First-principles data

Calculations on amorphous indium gallium zinc oxide (In:Ga:Zn = 2:1:1 in atomic ratio) with interstitial oxygen (at a site where it rests at charge 0 as a peroxide ion, with O bonded to Ga at 1.87 Å, In at 2.22 Å, and O bonded to Zn at 2.12 Å, In at 2.13 Å, In at 2.50 Å, Fermi level at the conduction band minimum, against ½O2) with HISS (remark: a learned potential made the glass; not checked against measurements, and a related check on crystals missed; one site in one model) yield a defect formation energy E^f[X^q] for q = 0 of 1.25 eV.